Calculated properties

Formula, Symmetry, Functional, Remark, Result
Ag5Co, "Cmmm, no. 65", r2SCAN, not the ground state, crystal density 10.03 g/cc; mean NN distance 2.805 angstrom; a-axis lattice constant 3.921 angstrom; b lattice parameter 12.28 angstrom; c lattice constant 4.115 angstrom; average distance from the Co site to its 12 nearest neighbors 2.840 angstrom
CuGaSSe, "I2_12_12_1, no. 24", HSE06, -, crystal density 4.949 g/cc; mean NN distance 2.340 angstrom; a-axis lattice constant 5.476 angstrom; b lattice parameter 5.528 angstrom; c lattice constant 10.83 angstrom; avg. distance from S to its 4 NNs 2.319 angstrom
LaN4Sc3, "P-43m, no. 215", r2SCAN, -, crystal density 4.229 g/cc; mean NN distance 2.168 angstrom; a-axis lattice constant 5.059 angstrom; average distance from the La site to its 4 nearest neighbors 2.360 angstrom
Cs2F6RbW, "Fm-3m, no. 225", r2SCAN, -, crystal density 5.212 g/cc; mean NN distance 2.367 angstrom; a-axis lattice constant 9.388 angstrom; average distance from the Rb site to its 6 nearest neighbors 2.641 angstrom